Computed values

Calculations on Rb3CaHg2Cl9 [P-3m1] with r²SCAN+rVV10 yield a Rb 4p PDOS per atom integrated over occupied states of 6.0, a centre of gravity of the occupied Rb 4p states with respect to the top of the valence band of -9.30 eV, a Hg 5d PDOS per atom integrated over occupied states of 10, a centre of gravity of the occupied Hg 5d states with respect to the top of the valence band of -5.38 eV, a Cl 3p PDOS per atom integrated over occupied states of 5.7 and a centre of gravity of the occupied Cl 3p states with respect to the top of the valence band of -1.59 eV. With r²SCAN, we obtain for FeRh4Ge2 [R-3m] a Fe 3d PDOS per atom integrated over occupied states of 6.4, a centre of gravity of the occupied Fe 3d states with respect to the Fermi energy of -3.97 eV, a Rh 4d PDOS per atom integrated over occupied states of 8.4, a centre of gravity of the occupied Rh 4d states with respect to the Fermi energy of -2.78 eV, a Ge 4s PDOS per atom integrated over occupied states of 1.4 and a centre of gravity of the occupied Ge 4s states with respect to the Fermi energy of -9.71 eV.